Simulation summary

compound, case, method, "nearest-neighbour P–Te distance, charge state 0 [Å]", phosphorus displacement from the lattice site in the 0 charge state [Å]
cadmium(II) telluride (CdTe), cadmium-site phosphorus, r²SCAN+rVV10, 2.64, 0.71